DFT results

According to ωB97M-V/SMD//B3LYP-D4, the Si-O bond-breaking step in wet etching of SiO2 (modeled by the Si(OH)2F-OSi(OH)3 cluster) by liquid water (cluster-continuum, 1 added explicit waters, pure H2O, addition–elimination via an adduct) (remark: this method missed its lab check) has a ΔE_elec of the product complex vs. separated reactants of -29.3 kJ mol⁻¹. At the ωB97M-V/SMD//B3LYP-D4 level, the aqueous cleavage of the Ge-Si bond of GeH2(OH)-SiH3 (a cluster model of SiGe) by NH2O⁻ (3 further explicit waters, etchant at 1 mol/L, associative path) (remark: this method missed its lab check) shows a ΔE_elec of the product complex vs. separated reactants of -61.1 kJ mol⁻¹. At the ωB97M-V/SMD//B3LYP-D4 level, the aqueous cleavage of the Ge-Ge bond of Ge(GeH3)(OH)2-GeH3 (a cluster model of germanium) by HF (6 further explicit waters, etchant at 1 mol/L, associative path) (remark: this method missed its lab check) shows a ΔE_elec of the product complex vs. separated reactants of -65.5 kJ mol⁻¹. According to ωB97M-V/SMD//B3LYP-D4, the aqueous cleavage of the Ge-O bond of Ge(GeH3)2(OH)-OGeH3 (a cluster model of germanium's native oxide) by H2O2 (keeping its O-O bond) (associative attack at 1 molar etchant, with 3 more water molecules included explicitly) (remark: this method missed its lab check) has a ΔE_elec of the product complex vs. separated reactants of -41.1 kJ mol⁻¹.